crystal; symmetry; case; theory; remark; result
Ti2NbWC3; #8; biaxial ε_∥ = -1.2%, (001) plane; r2SCAN; -; "lattice constant a 9.998 Å; cell length b 3.048 Å; c-axis length 5.356 Å; D_calc 8.451 g/cm³; nearest-neighbor distance averaged over all atoms 2.109 Å; minimum first-shell distance around C 2.091 Å"
SrMg2Pt; #63; -; PBEsol; -; elastic-constant Debye temperature T_D 235.6 K
W3Mo5; #44; same cell size and shape as Nb3Mo5; HISS; -; electronic DOS in a window of about ±0.2 eV centered on the Fermi energy 0.364 states/eV per atom
InGaAlN3; #25; Pmm2-ordered, unlike-pair fraction 20%; r2SCAN; -; average volume per atom 12.3 Å3/atom
Ru2Co2Cu; I4mm; -; PET-OMat-S (machine-learned potential); -; E_f 0.21 eV per atom
YAu2GaAl; P4/nmm; +1.6% biaxial strain in the (001) plane; r2SCAN; doubtful; E_strained − E_unstrained 3.477 meV atom⁻¹
CrMnSb2O8; #65; -; PET-OMat-S (machine-learned potential); -; lowest optical phonon frequency at Γ (imaginary shown as negative) 91.98 1/cm
Sr2AuHg3; #44; -; r2SCAN; -; "D_calc 9.642 g/cm³; nearest-neighbor distance averaged over all atoms 3.037 Å; lattice constant a 4.980 Å; cell length b 7.874 Å; c-axis length 8.556 Å; ⟨d⟩ from the Hg site to its 3 NNs 2.875 Å"